Calculated properties

An atomically thin sheet of ordered InTe0.5Se0.5 was studied in HSE12s (remark: doubtful), where its ionization potential equals 6.23 eV.